Calculated properties

[RPBE//rev-vdW-DF2] NbI surface species on a NbSi2(10-12) slab with silicon termination (remark: the same calculation in rev-vdW-DF2 missed its lab check): formation energy (against Nb(s), HI(g) and H2(g)) = -1.93 eV
[r²SCAN] underdense amorphous InGaZnO4 of density 5.53 g/cm³, Zn atom (bonded to 5 O; to 6 O without the defect; 2.47 Å from the defect) at an O vacancy (charge +2; the missing O was bonded to 1 In, 1 Ga and 2 Zn; nearest metals Ga at 2.4 Å, In at 2.5 Å, Zn at 2.5 Å, Zn at 2.8 Å and Ga at 3.2 Å) (remark: such values missed their lab check; a learned potential made the glass): quadrupole coupling C_Q of ⁶⁷Zn = -36.9 MHz, field-gradient asymmetry η = 0.22